First-principles data

Compound  Symmetry  System  Functional  Remark  Result
6-layer stack of BN in Ab Bc Ca Ab Ca Ab stacking  -  sites labeled bottom to top, uppercase for anions and lowercase for cations  optB86b-vdW  not checked against measurements  lattice constant (fixed at the lone layer's) 2.510 Å; electrostatic potential step (vacuum above minus below) 431.3 mV; out-of-plane 2D polarization (positive upward) 3.819 pC/m
the gas-phase silylation Ir(hfac)(CO)2 + Si2H6 → Ir(SiH3)(CO)2 + SiH3OC(CF3)(CHC(CF3)(O))  -  hfac: hexafluoroacetylacetonate  PBE0-D3(BJ)//ωB97X-D3(BJ)  not checked against measurements  reaction enthalpy at 298 K 91.1 kJ/mol
amorphous indium gallium zinc oxide with an atomic ratio of In:Ga:Zn = 2:1:1  -  Ga atom (bonded to 4 O; 3.75 Å from the defect) at an O vacancy holding two H (charge 0; as two H on metals; the missing O was bonded to 3 In; nearest metals In at 1.9 Å, In at 2.1 Å, In at 2.3 Å, In at 3.1 Å and Ga at 3.4 Å)  r2SCAN  not checked against measurements; a learned potential made the glass; with the core hole its sign may differ  initial-state Ga 1s binding-energy shift (relative to its element's mean in the defect-free film) -0.10 eV; initial-state Ga 1s binding-energy shift (relative to the same atom without the defect) 0.02 eV
H2O2* dissociation to 2 OH* on Mo(110) pre-covered with 10.7 O atoms/nm²  -  surface cell area 1.12 nm²  rev-vdW-DF2  not checked against measurements; an adsorbed state may be short-lived; the layer has a lower arrangement that the search missed  reaction energy (each species adsorbed separately) -5.15 eV
wurtzite AlN  P63mc  Y on Al's site next to a vacancy of Al, charge -2, spin 1/2, about Cs symmetry, nucleus: N with 3 Al at 1.81 to 2.06 Å and 1 Y at 2.17 Å, 2.91 Å from the atom with the most spin  r2SCAN on HSE06 geometries  in a test radical the isotropic part was over 25% off the all-electron value  isotropic ¹⁴N hyperfine coupling a 7.87 MHz; axial ¹⁴N hyperfine coupling b (A∥ = a + 2b) 2.98 MHz
elementary step Si3H8(ads) → SiH3SiHSiH3(ads) + H(ads) on PF3-precovered (2.9 nm⁻²) δ-Ni2Si(100) with Ni termination, indexed in the b < a < c setting  -  surface cell area 1.05 nm²  harmonic transition-state theory on RPBE//rev-vdW-DF2  the layer rearranges into a higher form than its reference, and a lower one may exist; an adsorbate has partly split  log10 of the backward rate constant in s⁻¹ (300 °C, per site at unit coverages) 9.9
bare p(2×2) buckled-dimer (100) surface of silicon modified by adding 6.8 HCl per square nanometer  -  recoil ejection of Si2HCl3 from the surface, 1.18 nm² cell, 0 K, initial velocity along the outward normal given to the whole Si2HCl3 unit, which is anchored by 2 Si-Si bonds and whose Si sits 3.16 Å below the top atom  r2SCAN+rVV10 on r2SCAN geometries  the same calculation in r2SCAN missed its lab check on differences between elements' cohesive energies  frozen-atom removal energy (to take neutral Si2HCl3 far away with every atom frozen) 5.49 eV
defect complex of an oxygen vacancy and an added nitrogen atom near the a-HfO2/a-SiO2 heterointerface (model 2)  -  1.0 Å into the a-HfO2 from interface 1  HSE06  one site in one model; this method missed its lab check  transition level above valence band of amorphous HfO2 (+2/0) 1.97 eV; transition level above valence band of amorphous HfO2 (0/-1) 2.01 eV
acetylacetone (enol) adsorbed on bare tetragonal SrTiO3(001), SrO-ended  -  coverage 0.83 per nm², intact  r2SCAN+rVV10  the real surface's reconstruction is left out; at best metastable, as a reacted form is lower in r2SCAN+rVV10; a bond of the surface opens  adsorption energy (negative if bound) -1.91 eV
the reaction HfH(NH)* → Hf(NH)* + H* on Hf/N-terminated HfN(100)  -  -  r2SCAN+rVV10//rev-vdW-DF2  the same calculation in rev-vdW-DF2 missed its lab check  activation barrier from the adsorbed reactant 1.10 eV
dissociation of adsorbed SiBr2I into adsorbed SiBrI and Br on Si/Ti-terminated C54 TiSi2(131) (a < b < c setting)  -  -  rev-vdW-DF2  not checked against measurements; a bond is so stretched that an adsorbate may be little more than its pieces  reaction energy (each species adsorbed separately) -1.19 eV
amorphous HfO2 with 6.7 OH groups/nm²  -  Hf atom (in C4H13HfN2O; bonded to 2 N and O, and to 2 O of the surface) of the adsorbed product of the step O-Hf(NMe2)3* + H2O → O-Hf(NMe2)2(OH)* + HNMe2 (earlier: Hf(NMe2)4 binds at O-H and loses NMe2 as HNMe2), adsorbed at a surface density of 0.84 × 10¹⁴ per cm²  PBEsol ΔSCF on r2SCAN+rVV10 geometries  its lab check passed, but had no case like this; one small patch, and a learned potential made the glass; the product may have lower forms; less sure for a transition metal in a compound  core-level Hf 4f7/2 binding-energy shift (relative to the substrate's own line) -0.20 eV
A-La2O3  -  Ni incorporated on the La sublattice, charge -1, spin 1, about C3v symmetry, nucleus: Ni with 4 O at 2.00 to 2.03 Å, part of the defect and with the most spin  HSE06  transition-metal guests' couplings missed their lab check; much of the isotropic part may be the PAW potential's error; the orbital term is left out, and may be large  isotropic ⁶¹Ni hyperfine coupling a 49.1 MHz
InGaZnO4  P2/m  N on O's site next to a vacancy of In, Ga and Zn ordered in rows, charge -1, spin 1/2, on the In site with 6 O at a mean 2.19 Å and the O site with 1 Ga and 3 In at a mean 2.15 Å, about C1 symmetry, nucleus: N with 1 O at 1.35 Å, 1 Ga at 2.00 Å and 1 In at 2.23 Å, part of the defect and with the most spin  DD-PBE0 on HSE06 geometries  this charge is never the stable one; the sign means little, as η is near 1  quadrupole coupling eQVzz/h of ¹⁴N -4.72 MHz
the product complex of the gas-phase protolysis Ni(CH2CHCH2)Cp + CH3CH2OH → Ni(CH2CHCH2)(CH3CH2O) + CpH  -  singlet  ωB97X-D3(BJ)  -  entropy at 298 K and 1 bar relative to the separated reactants -169.2 J/(mol K); total Hirshfeld charge on the first reactant's atoms 0.26 e
V_N carrying 2 extra F atoms near the Si2N2O/Si(001) heterointerface  -  depth in Si = 0.2 Å, relative to interface 1  r2SCAN  one site in one model; includes a wider rearrangement of the stack; not checked against measurements  binding energy (positive if bound) relative to 2 free F atoms (charge 0 before and after) 10.38 eV
α-quartz SiO2  No. 154  S–Cu complex (S(O)–Cu(i)), charge 0, spin 1/2, about C1 symmetry, nucleus: Si with 3 O at 1.63 to 1.66 Å, 1 Cu at 2.26 Å and 1 S at 2.42 Å, 2.26 Å from the atom with the most spin  PBEsol on HSE06 geometries  this charge is never the stable one; the isotropic part lacks core polarization  isotropic ²⁹Si hyperfine coupling a -318 MHz; axial ²⁹Si hyperfine coupling b (A∥ = a + 2b) -16.6 MHz
interstitial H in amorphous In-Sn-Zn oxide (In:Sn:Zn = 4:1:1)  -  150-atom sample no. 3, Fermi level at the conduction band minimum, against ½H2  DD-PBE0  a learned potential made the glass; the activation energy is too high, to judge by measurements on In-Ga-Zn oxides  lowest formation energy plus long-range migration barrier (charge +1) -0.06 eV
stepped Au(100) with a close-packed step and a single Au adatom  -  -  transition-state theory on RPBE with r2SCAN+rVV10's prefactor  the same calculation in r2SCAN+rVV10 missed its lab check on barriers  rate per path of descending the step by a hop (25 °C) 5500 s⁻¹; rate per path of descending the step by a hop (100 °C) 290000 s⁻¹; rate per path of descending the step by a hop (250 °C) 2.7e+07 s⁻¹; rate per path of descending the step by a hop (400 °C) 3.4e+08 s⁻¹
V_O with added S near the a-SiO2/a-InGaZnO4 interface  -  6.4 Å into the a-InGaZnO4 from interface 1  HSE06  one site in one model; a metastable level; the glass itself may hold the carrier; includes a wider rearrangement of the stack; an unsure charge correction; this method missed its lab check  transition level above valence band of amorphous InGaZnO4 (+5/+4) 0.45 eV
gallium zinc oxide (amorphous, 1 Ga per 2 Zn)  -  Zn atom (bonded to 4 O; 3.61 Å from the defect) (the lower in shift of 2 such) at an O vacancy holding two H (charge 0; as two H on metals; the missing O was bonded to 2 Ga and 1 Zn; nearest metals Zn at 1.7 Å, Ga at 2.3 Å, Ga at 2.3 Å, Zn at 3.4 Å and Ga at 3.4 Å)  r2SCAN  not checked against measurements; a learned potential made the glass; with the core hole its sign may differ  initial-state Zn 1s binding-energy shift (relative to its element's mean in the defect-free film) -0.19 eV; initial-state Zn 1s binding-energy shift (relative to the same atom without the defect) -0.06 eV
t-phase HfO2 (P42/nmc) anion-doped with S on 1.56% of the anion sublattice  -  Hf32O63S supercell, zero stress  r2SCAN  not checked against measurements; the tetragonal cell is distorted, and is tetragonal only on average  shortest edge of the pseudocubic cell 5.128 Å; middle edge of the pseudocubic cell 5.132 Å; longest edge of the pseudocubic cell 5.323 Å
near-interface V_Al in a pseudomorphic Al0.25Ga0.75N/GaN(0001) heterostructure  -  4.2 Å from interface 1 toward the Al0.25Ga0.75N interior, Ga-face ((0001)) GaN abutting Al0.25Ga0.75N, 4 N neighbour shell  HSE06  one site in one model; a broken-symmetry spin state; this method missed its lab check  effective correlation energy U (charge 0) 0.70 eV
indium gallium oxide (amorphous, 1 In per 2 Ga)  -  O atom (bonded to 4 In; 2.97 Å from the defect) at interstitial H (charge -1; as a hydroxyl; nearest metals In at 2.5 Å, In at 2.5 Å, Ga at 2.5 Å, Ga at 2.6 Å and In at 2.6 Å)  LAK on r2SCAN geometries  such values missed their lab check; a learned potential made the glass; metals trap two of the electrons, and in HSE06 such forms are almost never as stable as charge +1  quadrupole coupling C_Q of ¹⁷O -2.86 MHz
Si-O bond cleavage in the borosilicate glass cluster model Si(OH)3-OB(OH)2 by HF together with HCl in aqueous solution  -  3 extra explicit H2O, [preassociated etchant] = 1 M, associative mechanism  ωB97M-V/SMD//B3LYP-D4  this method missed its lab check  Gibbs energy barrier at 25 °C (largest rise from the reactants or any minimum reached first) 51.4 kJ/mol; log10 of the Eyring rate per bond in s⁻¹ (25 °C, 1 mol/L of preassociated etchant) 3.8
Si2N2O  Cmc21  sinoite structure, axes c < b < a, in shear on (100) along [001], other stresses relaxed  r2SCAN  -  shortest Si-O distance (among the unstrained crystal's neighbours, at the highest stress) 1.65 Å; longest Si-O distance (among the unstrained crystal's neighbours, at the highest stress) 1.70 Å; shortest Si-N distance (among the unstrained crystal's neighbours, at the highest stress) 1.7 Å; longest Si-N distance (among the unstrained crystal's neighbours, at the highest stress) 1.76 Å
MgO  Fm-3m  N on O's site next to N on O's site, charge +3, spin 1/2, about C2v symmetry  DD-PBE0 on HSE06 geometries  -  net spin on all the Mg atoms 0.09 electrons; net spin on all the N atoms 0.85 electrons; net spin on all the O atoms 0.06 electrons
amorphous In-Ga-Zn oxide (In:Ga:Zn = 10:1:1)  -  In atom (bonded to 5 O at 2.01 to 2.31 Å), defect-free, quenched sample 5  LAK on r2SCAN geometries  such values missed their lab check, which had only other elements; a learned potential made the glass  quadrupole coupling C_Q of ¹¹⁵In -324 MHz
YF3(010)  -  reaction Y(Me2amd)2* + F* + H(Me2amd)(g) → Y(Me2amd)3* + HF(g) (Me2amd = N,N'-dimethylacetamidinate) at a top Y atom (originally bonded to 8 F), 1.66 nm² cell  HSE06-D3(BJ)//r2SCAN+rVV10  not checked against measurements; a state may be metastable  reaction energy of the ligand's uptake 2.23 eV
a-Al3O3N  -  reaction Al-N + NH3 → Al-NH2 + H-N of one molecule with one Al-N bond, avg. over 2 typical bond sites  rev-vdW-DF2 on r2SCAN+rVV10 geometries  barely checked against measurements; a learned potential made the glass; probably about 0.2 eV too low, to judge by coupled cluster on molecules; the search is unsure in glasses with a metal; the molecule may have easier ways to react; at some sites the attacked bond doesn't fully break; at some sites it includes a lasting rearrangement of the glass  transition-state energy (relative to the free gas and the empty glass) 3.65 eV
the aqueous cleavage of the Mo-O bond of MoO2(OH)-OMoO2OH (a cluster model of MoO3) by F⁻  -  no further explicit waters, etchant at 1 mol/L, a path on which the metal first binds the new group  ωB97M-V/SMD//B3LYP-D4  this method missed its lab check; the vibrations don't confirm a saddle; includes the metal's uptake of water; the metal may hold too few waters; with so few waters the separated reactants lie too high, so the etchant seems too reactive; forms with a further bridge, which can be much lower, were left out  Gibbs energy of the second transition state relative to the separated reactants (Mo-O breaks, 25 °C) -79.0 kJ/mol
layered hexagonal (held flat) GaN with Li on 2.08% of the cation sites and Si on 4.17% of the cation sites  -  stress-free, one quasi-random Ga45Si2LiN48 cell  PBEsol  not checked against measurements  energy relative to the wurtzite phase 446.2 meV per formula unit